Calculated properties

* FeSb2 (Pnnm), (001) surface plane, 7.8 Å thick film: WC (remark: doubtful) density of electronic states g(E) within roughly 0.2 eV on either side of the Fermi level 0.870 states/eV per atom
* Fe3Pt, (111)-oriented film, about 9 Å thick, with copper in place of the outermost iron: PW91 (remark: doubtful) density of electronic states g(E) within roughly 0.2 eV on either side of the Fermi level 0.925 states/eV per atom, spin polarization P close to the Fermi level -58.91 %
* S-phase MgCuAl2, (010) surface plane, 13.8 Å thick film: PBEsol (remark: doubtful) density of electronic states g(E) within roughly 0.2 eV on either side of the Fermi level 0.371 states/eV per atom
* SnPtSe4 (P2/m): LDA (remark: doubtful) density of electronic states g(E) within roughly 0.2 eV on either side of the Fermi level 0.121 states/eV per atom
* ordered NiGe0.5Si0.5 (Pmc21), (010) surface plane, 5.6 Å thick film: LDA density of electronic states g(E) within roughly 0.2 eV on either side of the Fermi level 0.601 states/eV per atom
* CoPt, (001)-oriented film, ~9 Å thick ({10-10} of the parent hexagonal lattice), outermost Pt replaced by Fe: PW91 density of electronic states g(E) within roughly 0.2 eV on either side of the Fermi level 0.943 states/eV per atom, spin polarization P close to the Fermi level -62.05 %, highest spin moment of any atom 2.916 Bohr magnetons
* TiW (Cmmm), (100) surface plane, 6.3 Å thick film: PBEsol density of electronic states g(E) within roughly 0.2 eV on either side of the Fermi level 1.702 states/eV per atom
* TiTaAl4 (Amm2), (010) surface plane, 7.7 Å thick film: r²SCAN density of electronic states g(E) within roughly 0.2 eV on either side of the Fermi level 0.441 states/eV per atom
* CrFeAs (P4/nmm), (001) surface plane, 11.7 Å thick film: PBE (remark: doubtful) density of electronic states g(E) within roughly 0.2 eV on either side of the Fermi level 0.804 states/eV per atom, spin polarization P close to the Fermi level 57.23 %, highest spin moment of any atom 2.428 Bohr magnetons
* NiSi (Pmmn), (100) surface plane, 8.9 Å thick film: PBEsol density of electronic states g(E) within roughly 0.2 eV on either side of the Fermi level 0.397 states/eV per atom
* ZrC, (110)-oriented film, about 8 Å thick, with hafnium in place of the outermost zirconium: PBE density of electronic states g(E) within roughly 0.2 eV on either side of the Fermi level 0.477 states/eV per atom
* Hf2Pd (I4/mmm), (110) surface plane, 11.5 Å thick film: PBE density of electronic states g(E) within roughly 0.2 eV on either side of the Fermi level 0.781 states/eV per atom
* theta-TaN (P-6m2): LDA (VWN) density of electronic states g(E) within roughly 0.2 eV on either side of the Fermi level 0.038 states/eV per atom
* hcp Ti, (11-20) surface plane, 10.3 Å thick film: r²SCAN (remark: doubtful) density of electronic states g(E) within roughly 0.2 eV on either side of the Fermi level 0.907 states/eV per atom
* HfSn2, (0001) film, about 13 Å thick, with Pb for the outermost Sn: r²SCAN density of electronic states g(E) within roughly 0.2 eV on either side of the Fermi level 0.615 states/eV per atom
* Hf3Zr (P-6m2), (11-20) surface, 6.4 Å film: PBE (remark: doubtful) density of electronic states g(E) within roughly 0.2 eV on either side of the Fermi level 1.037 states/eV per atom
* FeSb (P63/mmc), (11-20) surface plane, 4.0 Å thick film: PBE density of electronic states g(E) within roughly 0.2 eV on either side of the Fermi level 1.323 states/eV per atom, spin polarization P close to the Fermi level -55.51 %, highest spin moment of any atom 2.178 Bohr magnetons
* Hf3CN2 (Immm): r2SCAN+SOC density of electronic states g(E) within roughly 0.2 eV on either side of the Fermi level 0.248 states/eV per atom
* TiS2 (P-3m1), nanosheet, 5L: SCAN density of electronic states g(E) within roughly 0.2 eV on either side of the Fermi level 0.082 states/eV per atom
* TiAl2 (Cmmm), (010) surface plane, 6.1 Å thick film: PBE density of electronic states g(E) within roughly 0.2 eV on either side of the Fermi level 0.444 states/eV per atom
* marcasite FeTe2, (001) surface plane, 7.7 Å thick film: optB88-vdW density of electronic states g(E) within roughly 0.2 eV on either side of the Fermi level 0.400 states/eV per atom, spin polarization P close to the Fermi level -84.69 %, highest spin moment of any atom 2.104 Bohr magnetons
* AlCu (P4/mmm): RPBE+D3 density of electronic states g(E) within roughly 0.2 eV on either side of the Fermi level 0.362 states/eV per atom
* AuAg2 (P-3m1), (10-11) surface, 9.6 Å film: revPBE density of electronic states g(E) within roughly 0.2 eV on either side of the Fermi level 0.302 states/eV per atom
* MnP-type IrSi (Pnma), (001) surface, 12.5 Å film: PBEsol density of electronic states g(E) within roughly 0.2 eV on either side of the Fermi level 0.472 states/eV per atom
* HfZrC2 (R-3m), (10-10) surface, 5.7 Å film: LDA density of electronic states g(E) within roughly 0.2 eV on either side of the Fermi level 0.641 states/eV per atom
* rock-salt ScS (Fm-3m), (110) surface plane, 5.5 Å thick film: LDA density of electronic states g(E) within roughly 0.2 eV on either side of the Fermi level 0.713 states/eV per atom
* TiW2 (C2/m), (100) surface, 3.9 Å film: r²SCAN density of electronic states g(E) within roughly 0.2 eV on either side of the Fermi level 1.131 states/eV per atom
* MoPt2-type VNi2, (001) surface plane, 11.3 Å thick film: PBEsol density of electronic states g(E) within roughly 0.2 eV on either side of the Fermi level 1.192 states/eV per atom
* MgHg2 (I4/mmm), (100) surface, 5.9 Å film: PBEsol (remark: doubtful) density of electronic states g(E) within roughly 0.2 eV on either side of the Fermi level 0.559 states/eV per atom
* LaCu2Sn2 (P4/nmm), (100) surface plane, 8.9 Å thick film: PBEsol density of electronic states g(E) within roughly 0.2 eV on either side of the Fermi level 0.559 states/eV per atom
* IrAgTe4 (P21/c), (010) surface, 13.2 Å film: LDA density of electronic states g(E) within roughly 0.2 eV on either side of the Fermi level 0.340 states/eV per atom
* Ba2CuO3 (Immm), (010) surface plane, 6.2 Å thick film: PBE+D3(BJ) density of electronic states g(E) within roughly 0.2 eV on either side of the Fermi level 0.443 states/eV per atom